Calculated properties

At the PBEsol level, orthorhombic PtAg₂Cu₃ in Pmmm, No. 47 shows a DOS within ~0.2 eV of EF of 0.312 states/eV per atom, a GH of 44.01 GPa, a VRH Young's modulus of 121.2 GPa, a polycrystalline Poisson's ratio ν (Hill average) of 0.377, a polycrystalline longitudinal elastic wave velocity vl of 4.300 km/s and a transverse acoustic velocity vT in polycrystalline form of 1.913 km/s.

At the HSE06 level, orthorhombic Zr₄TiZn in Cmmm, No. 65 shows a DOS within ~0.2 eV of EF of 0.843 states/eV per atom.

According to TASK, the (101) surface of CoIn2 in I4/mcm (8.4 Å film) has a DOS within ~0.2 eV of EF of 0.753 states/eV per atom.

According to r2SCAN, a (101̄0) surface slab of Hf₆CuTe₂ (about 13 Å thick, orientation given in the ordered crystal's axes, with tin in place of the outermost hafnium) has a DOS within ~0.2 eV of EF of 0.572 states/eV per atom.